Calculated properties

formula & symmetry & case & measured & method & remark & result \\
\hline
SrTeO3 & C2/c & - & - & HSE06 & - & formation energy per atom -1.95 eV atom⁻¹ \\
(121) Ag$_6$Sn$_3$Ge$_3$Si$_4$P$_{12}$ surface & Cm, #8 & - & - & r2SCAN+rVV10 & may be polar & surface energy per unit area 1.05 J m⁻² \\
Pd$_2$AuCd & P4/mmm, #123 & - & - & phonons alone in PBEsol, at 300 K & - & electron MFP at 300 K 48.1 nm \\
Cu$_5$S$_2$Cl$_3$ & C2, #5 & - & - & PBEsol & - & average volume per atom 18.2 Å³/atom \\
neodymium oxytungstate (Nd$_2$WO$_6$) & C2/c, #15 & - & - & Meep, on r2SCAN+U with the gap of HSE06 & - & extinction ratio of the wire grid at 193 nm 24.4 dB; TM transmittance of the wire-grid polarizer at 193 nm 32 % \\
AlP & P42/mnm & - & - & r2SCAN & - & average volume per atom 21.5 Å³/atom \\
ThPdSn & F-43m, #216 & - & - & r2SCAN & - & net magnetization 0.00 μ_B/atom \\
(001) MgCd$_2$ZnSb$_4$ surface & P2$_1$, #4 & - & - & r2SCAN & - & ionization potential (IP) 4.67 eV \\
Sb$_2$Te & P-3m1, #164 & - & - & r2SCAN+rVV10 & - & formation energy per atom -0.04 eV atom⁻¹ \\
BeAsP & Pna2$_1$, #33 & - & - & HSE06 & - & calculated minimum direct band gap 2.35 eV; mass density 3.56 g cm⁻³; energy above the convex hull of competing phases 28 meV atom⁻¹ \\
Hf$_4$Zr$_2$Mo$_2$ON & I4/mmm, #139 & - & - & r2SCAN & - & energy above the convex hull of competing phases 55 meV atom⁻¹; electronic DOS g(E$_F$) 0.88 per eV per atom \\
In2Ga3O7 & R-3m & - & - & r2SCAN & - & average volume per atom 12.3 Å³/atom \\
AgCuB$_2$Se$_4$ & I-4, #82 & temperature: 900, bands: hse06, carriers: electrons, doping: 19 & - & phonons at Γ and the response to a field (r2SCAN) & - & AMSET input static dielectric constant ε$_0$ 10.2; effective PO phonon energy ħω_PO 32 meV \\
rhombohedral germanium selenide & - & - & GeSe (Pnma): formation enthalpy = -50.3 kJ/mol (298.15 K, fluorine combustion calorimetry) & r2SCAN+rVV10 & - & formation energy per atom -0.19 eV atom⁻¹ \\
copper molybdate (CuMoO$_4$) & Cm, #8 & - & - & r2SCAN & - & mass density 4.04 g cm⁻³; energy above the convex hull of competing phases 93 meV atom⁻¹; cohesive energy 5.04 eV atom⁻¹ \\
calcium metavanadate (CaV$_2$O$_6$) & C2/m, #12 & temperature: 300 & - & r2SCAN+U & - & phonon thermal conductivity κ$_{ph}$ in the direction where it is highest, from the Boltzmann equation with r2SCAN+U at 300 K 6.85 W/mK; directionally averaged isotopically pure lattice thermal conductivity κ$_{lat}$ at 300 K from the Boltzmann transport equation with r²SCAN+U 4.19 W/mK; four-phonon contribution to the total scattering rate of heat-carrying phonons at 300 K (BTE, r2SCAN+U) 11.3 %; mean free path at which the normalized cumulative κ$_{ph}$ reaches 0.5 at 300 K in r²SCAN+U BTE calculations 4.0 nm; κ$_{ph}$,a (300 K, r2SCAN+U BTE) 2.55 W/mK; lattice thermal conductivity along the b axis at 300 K (BTE, r2SCAN+U) 6.85 W/mK \\
Dy2Si2O7 & P-1 & - & - & r2SCAN, harmonic & - & maximum phonon energy ħω_max (r²SCAN) 1085 cm^-1; lowest cell-doubling phonon frequency (r2SCAN, negative if imaginary) 16 cm^-1; ω$_{upper}$/ω$_{lower}$ of the lowest phonon gap (r2SCAN, 1 if none) 1.12 \\
MnFeCo$_2$ & Fm-3m, #225 & - & - & r2SCAN & - & formation energy per atom -0.20 eV atom⁻¹ \\
WAl$_{2}$CN$_{2}$ & R3m & - & - & r2SCAN & - & reflectivity difference ΔR between polarisations at λ = 555 nm 14 points \\
BaCdPbP$_2$ & R-3m, #166 & temperature: 600, bands: hse06, carriers: holes, doping: 19 & - & r2SCAN's bands fitted to HSE06's (with spin-orbit coupling) & - & E$_g$ used (HSE06+SOC) 0.37 eV \\
w-indium nitride & - & - & electron mass = 0.07 m_e (wurtzite, at band edge) & HSE06 with spin-orbit coupling where it matters, over all directions & - & effective mass of electrons 0.08 m0 \\
KCuThS3 & Cmcm & - & - & r2SCAN+rVV10 & - & modulus of rigidity 20 GPa; tensile modulus 51 GPa \\
Ga$_4$Zr$_3$O$_{12}$ & P4/nbm, #125 & - & - & r2SCAN & - & net magnetization 0.00 μ_B/atom \\
Y$_3$N$_2$F$_2$ & R-3m, #166 & - & - & r2SCAN+D4 & - & minimum plasma energy over polarizations 0.45 eV; second-highest principal plasma energy divided by the highest 1; α$_{sol}$ (flat surface) 52 % \\